DFT results

According to r2SCAN, an O atom (bonded to 1 In and 3 Zn; 3.23 Å from the defect) at an O vacancy (charge 0; the missing O was bonded to 2 In and 1 Zn; nearest metals In at 2.0 Å, In at 2.1 Å, Zn at 2.6 Å, Zn at 2.8 Å and Zn at 3.4 Å) in amorphous indium zinc oxide with an atomic In:Zn ratio of 1:3 (remark: such values missed their lab check; a learned potential made the glass; it may ionize in a larger cell) has a quadrupole coupling C_Q of ¹⁷O of 1.97 MHz and a field-gradient asymmetry η of 0.43.